Li2RuIrNi2Ga2 (P-4m2), (2,2) superlattice
functional: vdW-DF2
remark: doubtful: it includes the strain energy of another functional's geometry
energy of formation: -0.17 eV per atom

Ca2Ni3CuSiGe (P3m1), 2 + 2 superlattice
functional: SevenNet-0 (machine-learned potential)
energy of formation: -0.46 eV per atom